DFT results

formula	space group	system	functional	remark	result
substrate-free HfO2 film 5 cation layers thick, cut parallel to the (111) plane of the monoclinic P21/c crystal	-	O → 2 F substitution, 1 per 49 Å² on each side	PBEsol on r²SCAN+rVV10 geometries	not checked against measurements	surface energy (mean of both faces, relative to the crystal and free HF and H2O at 0 K) 0.68 J/m²; excess energy over the bulk monoclinic (P21/c) polymorph and free HF and H2O molecules at 0 K 205.1 meV per cation; reaction energy relative to the bare film per O replaced by 2 F, consuming HF and releasing H2O (negative if favorable) -2.199 eV; abs(E_vac(top face) − E_vac(bottom face)) 0.00 eV
low quartz (SiO2)	-	zinc incorporated on the silicon sublattice (Zn_Si), charge -1, spin 1/2, about C2 symmetry, nucleus: O with 1 Si at 1.59 Å and 1 Zn at 1.86 Å, with the most spin, mean of 4 alike	DD-PBE0 on HSE06 geometries	the sign means little, as η is near 1	¹⁷O quadrupole coupling constant 4.70 MHz
P21/c HfO2 co-doped with 6.25% V on the cation sublattice and 3.12% N on the anion sublattice	-	zero external stress, random alloy modelled by one Hf30V2O62N2 SQS	r²SCAN+rVV10	not checked against measurements	E − E_Pca2_1 -49.0 meV per formula unit
atomic Ir adsorbed on Ir(111) precovered with 3.9 CO per nm²	-	1.03 nm² surface supercell	rev-vdW-DF2	-	q_Bader(ads) -0.05 e; change in surface work function after adsorption -0.36 eV; highest adsorbate normal-mode frequency (harmonic approximation) 161 cm^-1
ZrHfO4	Pc	nitrogen incorporated on the oxygen sublattice (N_O), polar orthorhombic phase, Hf and Zr in alternate (001) planes, charge +2, spin 1/2, on the O site with 2 Hf and 1 Zr at a mean 2.11 Å, about C1 symmetry, nucleus: Hf with 6 O at 1.99 to 2.29 Å and 1 N at 2.10 Å, 2.1 Å from the atom with the most spin	r²SCAN on HSE06 geometries	the isotropic part lacks core polarization	A_iso(¹⁷⁷Hf) -17.6 MHz; ¹⁷⁷Hf anisotropic hyperfine parameter b (A∥ = a + 2b) 2.01 MHz
TiI3/TiN(100) with mixed N/Ti termination	-	-	rev-vdW-DF2	-	adsorption-induced change in zero-point energy 0.02 eV; q_Bader(ads) -0.32 e; ΔΦ upon adsorption (1 adsorbate per 1.07 nm²) 1.06 eV; highest adsorbate normal-mode frequency (harmonic approximation) 301 cm^-1
gas-phase reaction SnMe3(O2CH) → SnHMe3 + CO2	-	-	transition-state theory on r²SCAN-D4//PBE0-D3(BJ)	not checked against measurements	log10 of the first-order rate coefficient at the high-pressure limit, in s⁻¹, at 200 °C -3.0; log10 of the first-order rate coefficient at the high-pressure limit, in s⁻¹, at 300 °C -0.2; log10 of the first-order rate coefficient at the high-pressure limit, in s⁻¹, at 400 °C 1.8
Au	Fm-3m	Re substituting for Au at the (111) coherent twin boundary	r2SCAN meta-GGA	not checked against measurements	E_seg at the site nearest the fault plane, negative for binding 0.097 eV; E_seg at the most stable site near the fault, negative for binding 0.028 eV
bare W(110)	-	reaction Hf(NMe2)4 → C8H23HfN4* + H* (by C-H scission; Hf(NMe2)4 = tetrakis(dimethylamido)hafnium) at a full inhibitor layer of acetylacetone (enol) (bound by Hacac → C5H7O2* + ½ H2; 2.7 per nm²), 1.48 nm² cell	rev-vdW-DF2//r²SCAN+rVV10	not checked against measurements; an unconfirmed saddle	ΔE‡ relative to the separated reactants 1.19 eV; activation barrier from the adsorbed state 1.83 eV; ΔE_TS = E_TS(with inhibitor) − E_TS(without inhibitor), best site on each surface 4.23 eV
heavily silicon-doped GaAs (F-43m, 1.4×10²¹ dopant atoms/cm³ on 6.25% of the arsenic sites)	-	neutral dopants in a periodic supercell, undoped r2SCAN lattice parameters, without SOC	r2SCAN meta-GGA	not checked against measurements	band velocity at E_F normalised to the undoped value after correction for band folding by the dopant array 1.02; unfolded spectral weight at the Fermi wave vector k_F 83 %; Si band character at E_F 7.7 %; projected weight of the undoped band on the atom to be replaced, at the Fermi surface 4.5 %
AuCd-type PtMo	-	-	r²SCAN+SOC	not checked against measurements	electron-phonon interaction constant lambda 0.409; transport e-ph coupling strength in the a direction, λ_tr,a 0.414; b-axis transport EPC constant 0.570; c-axis transport electron–phonon coupling constant 0.385; logarithmic average phonon frequency ω_log 19.0 meV
GaAs(110) + 8.9 Cl/nm² (adsorbed on the bare surface)	-	removal of one surface atom as GaCl3(g), surface unit cell of 1.35 nm²	r²SCAN+rVV10	not checked against measurements; a rebuilt layer, which a real surface needn't reach; an upper bound	lowest-energy removal cost among the sites examined, any ligands taken off the surface 0.89 eV
amorphous In-Ga-Zn oxide (In:Ga:Zn = 4:2:3)	-	Zn atom (with a share of the trapped electrons; neighbours O at 1.86, 2.00 and 2.21 Å; nearest metal In at 2.60 Å; 1.64 Å from the defect) at an O vacancy holding one H (charge -1; as H on metal; the missing O was bonded to 1 In, 1 Ga and 2 Zn; nearest metals Zn at 1.6 Å, In at 2.0 Å, In at 2.2 Å, Zn at 2.3 Å and Ga at 3.0 Å)	HSE06 on r²SCAN geometries	such values missed their lab check; a learned potential made the glass; it may ionize in a larger cell; metals trap two of the electrons, and in HSE06 such forms are almost never as stable as charge +1; the sign means little, as η is near 1	⁶⁷Zn NQCC (C_Q) -27.3 MHz; η (EFG) 0.90
Si	Fd-3m	ordered alloy with beryllium at a site fraction x = 1/16 on the silicon sublattice, neutral Si15Be supercell, space group F-43m, uniaxial tension along [111], all other stress components relaxed	RPBE	-	σ_true (tension, ε = 15%) 16.9 GPa; σ_true (tension, ε = 17.5%) 18.3 GPa; σ_true (tension, ε = 20%) 18.9 GPa; σ_true (tension, ε = 22.5%) 18.7 GPa; σ_true (tension, ε = 25%) 16.5 GPa
gas-phase reaction InH3(NHMe2) → InH3 + HNMe2	-	-	PBE0-D3(BJ)	-	In-N bond distance to the departing ligand in the reactant complex 2.370 angstrom; Σ(Wiberg-Mayer bond orders) to the leaving ligand 0.36; relaxed stretching force constant of the bond being broken 74 N/m; q_Bader(LG), reactant (LG = leaving group) 0.10 e; vertical electronic dissociation energy (unrelaxed fragments) 105 kJ mol⁻¹
one additional Sn atom in an amorphous SiOₓ network with x = 1.5	-	cell average, taking the minimum-energy configuration from each cell	HSE06 on r²SCAN geometries	not checked against measurements; the glass is a bond-switching model	charge-state transition level (+/2+) referenced to the VBM 0.59 eV; charge-state transition level (0/+) referenced to the VBM 1.76 eV
solid C8H20Sb2 (SMILES C[CH2][Sb]([CH2]C)[Sb]([CH2]C)[CH2]C)	-	molecular crystal, space group P-1, Z = 2 in the primitive cell	r²SCAN-D4//rev-vdW-DF2	the same calculation in rev-vdW-DF2 missed its lab check on differences between like compounds; the crystal's bond lengths may be wrong, to judge by measurements	sublimation energy excluding zero-point and thermal contributions 101.7 kJ mol⁻¹; molar sublimation enthalpy Δ_subH_m(298 K) 98.1 kJ mol⁻¹; D4 dispersion contribution to the static sublimation energy 57.8 kJ mol⁻¹
(010)-oriented monoclinic HfO2 between two (001)-oriented TiN electrodes	-	Hf atom (bonded to 5 O at 2.06 to 2.28 Å, 1 F at 2.10 Å and 1 N at 2.45 Å; bonded to the added F; 2.6 Å into the monoclinic HfO2(010) from the electrode's outer plane) at F on O's site (2.1 Å into the monoclinic HfO2(010) from the electrode's outer plane) in a stack	LAK ΔSCF on r²SCAN geometries	atoms' shifts narrowly missed their lab check; one small model of the interface; the stack has a lower, rebuilt form; includes a wider rearrangement of the stack; atoms move off their sites; a final state screened by an electron from the metal, up to 1 eV under the poorly screened one; the oxide's binding energies are probably too high	Hf 4f binding-energy shift from gaseous HfF4 (Fermi-level reference for the solid, vacuum-level reference for the gas) -7.91 eV
Au(OH)(g) dissociating to Au(g) and OH(g)	-	-	PBE0-D3(BJ)//ωB97X-D3(BJ)	not checked against measurements	0 K bond dissociation energy 2.25 eV
TiSi2	Fddd	free-standing (010) nanofilm (thickness 1.85 nm), cell axes a, b, c in order of increasing length, atomic layers: 27, termination: Si on both faces, unrelaxed outermost Si–Ti interlayer spacing: 0.72 Å	PBEsol on rescaled r²SCAN geometries	this method missed its lab check on elements' work functions	workfunction ϕ 4.51 eV
an N dangling bond (backed by two Si) near the interface of Si3N4 on Si(111)	-	0.8 Å into the amorphous Si3N4 from interface 1	r2SCAN meta-GGA	one site in one model; the glass itself may hold the carrier; the same calculation in HSE06 missed its lab check	E(0/-1) − E_V, with E_V of Si 0.11 eV
gaseous HfH2F	-	name: fluorodihydridohafnium	binary-encounter-Bethe (BEB) theory on Hartree-Fock orbitals with an ωB97M-V threshold	not checked against measurements; Hartree-Fock's electronic state may differ from DFT's; a structure keeps a stray imaginary mode	total electron-impact ionization cross section Q_ion(8 eV) 0.00708 Å²; total electron-impact ionization cross section Q_ion(10 eV) 0.269 Å²; total electron-impact ionization cross section Q_ion(12 eV) 0.623 Å²; total electron-impact ionization cross section Q_ion(15 eV) 1.61 Å²; total electron-impact ionization cross section Q_ion(20 eV) 3.05 Å²; total electron-impact ionization cross section Q_ion(30 eV) 4.89 Å²
single Ru atom adsorbed on Ti(0001) at a biaxial strain of −3%	-	-	DFT (PBEsol)	the same calculation in r2SCAN+rVV10 missed its lab check on metal adatoms; the program warned about an electronic state; the clean slab's structure differs between functionals	adsorption energy relative to the free atom (negative = bound) -8.097 eV
free pair of neutral germanium and silver atoms	-	for the lowest-energy unrestricted determinant found	scalar-relativistic CCSD(T)	unlike r2SCAN's	number of unpaired electrons (n_α − n_β) at r = 1.5 Å 1